Computed values

Compound & Symmetry & Method & Remark & Magnetization M [μB/atom] \\
\hline
orthorhombic VCs2F6 & #63 & r2SCAN+U & the magnetic order is undecided & 0.11 \\
hexagonal NbTe2 & #186 & vdW-DF3-opt2 & - & 0.00 \\
rorisite (CaClF) & P4/nmm & r2SCAN & - & 0.00 \\
orthorhombic Ir2NiYSi2 & #74 & r2SCAN & - & 0.00 \\
Dy2Ni2Sn & P4/mbm & r2SCAN & 4f moments left out & 0.00 \\
cubic YLiB12 & #225 & r2SCAN & - & 0.00 \\
cubic Ni3Zr3Sb4 & #220 & HSE06 & - & 0.00 \\
half-Heusler MgCuBi & F-43m & r2SCAN & - & 0.00 \\
monoclinic BaNaBO3 & #12 & rev-vdW-DF2 & - & 0.00 \\
orthorhombic CoScP & #62 & r2SCAN & - & 0.29 \\
monoclinic MoHfO4 & #12 & PBEsol & - & 0.00 \\
tetragonal AlZn2AgTe4 & #121 & r2SCAN+rVV10 & - & 0.00 \\